Calculated properties

1. B in place of one Ru atom 2.1 Å below the Ru(0001) surface: rev-vdW-DF2 height of B above the clean surface's top atoms -2.02 Å, displacement of B from the lattice site 0.62 Å, distance from B to the nearest Ru 2.25 Å, Bader charge of B -0.01 e, largest displacement of a host atom 0.18 Å
2. B in place of one Ir atom 2.2 Å below the stepped Ir(211) surface, B relaxes off the site: rev-vdW-DF2 (remark: metastable, as the impurity lies over 1 eV lower away from the site) height of B above the clean surface's top atoms -1.76 Å, displacement of B from the lattice site 1.01 Å, distance from B to the nearest Ir 2.01 Å, Bader charge of B 0.54 e, largest displacement of a host atom 0.29 Å
3. B substituting for one Al atom at a depth of 5.4 Å in Al-terminated Al3Ti(110): rev-vdW-DF2 height of B above the clean surface's top atoms -5.47 Å, displacement of B from the lattice site 0.16 Å, distance from B to the nearest Al 2.53 Å, distance from B to the nearest Ti 2.67 Å, Bader charge of B -1.47 e, largest displacement of a host atom 0.28 Å
4. B in place of one Nb atom 0.7 Å below the Si-terminated NbSi2(10-12) surface, B relaxes off the site: rev-vdW-DF2 (remark: metastable, as the impurity lies over 1 eV lower away from the site) height of B above the clean surface's top atoms -1.03 Å, displacement of B from the lattice site 1.21 Å, distance from B to the nearest Si 2.05 Å, distance from B to the nearest Nb 2.25 Å, Bader charge of B -1.22 e, largest displacement of a host atom 0.89 Å
5. Si-terminated C54-TiSi2(111) with subsurface interstitial B, axes a < b < c, 1.5 B atoms/nm², most stable site 2.15 to 4.3 Å deep: rev-vdW-DF2 (remark: the clean surface is partly reconstructed) height of B above the clean surface's top atoms -3.29 Å, distance from B to the nearest Si 1.99 Å, Bader charge of B -2.00 e
6. atomic B on the Al(111) surface, 2.0 B atoms/nm², most stable site: rev-vdW-DF2 (remark: a whole plane shifted sideways, so it may depend on the slab's size) height of B above the clean surface's top atoms -0.02 Å, distance from B to the nearest Al 2.06 Å, Bader charge of B -2.91 e
7. B in place of one Ta atom 3.7 Å below the N-terminated ε-TaN(10-11) surface, B relaxes off the site: rev-vdW-DF2 height of B above the clean surface's top atoms -3.00 Å, displacement of B from the lattice site 1.38 Å, distance from B to the nearest N 1.46 Å, Bader charge of B 1.10 e, largest displacement of a host atom 0.16 Å
8. B in place of one Al atom 2.1 Å below the Al/Ru-terminated RuAl(110) surface: rev-vdW-DF2 height of B above the clean surface's top atoms -2.33 Å, displacement of B from the lattice site 0.21 Å, distance from B to the nearest Ru 2.30 Å, Bader charge of B -0.08 e, largest displacement of a host atom 0.39 Å
9. B_Sc defect 4.9 Å beneath the Al/Sc-terminated (111) surface of Al3Sc, B relaxes off the site: rev-vdW-DF2 height of B above the clean surface's top atoms -3.90 Å, displacement of B from the lattice site 1.71 Å, distance from B to the nearest Al 2.11 Å, distance from B to the nearest Sc 2.39 Å, Bader charge of B -2.68 e, largest displacement of a host atom 0.12 Å
10. B in place of one Ni atom 3.3 Å below the Ni/Si-terminated NiSi(010) surface, axes b < a < c: rev-vdW-DF2 (remark: metastable, as the impurity lies lower away from the site) height of B above the clean surface's top atoms -3.28 Å, displacement of B from the lattice site 0.75 Å, distance from B to the nearest Si 2.01 Å, distance from B to the nearest Ni 2.08 Å, Bader charge of B -1.48 e, largest displacement of a host atom 0.29 Å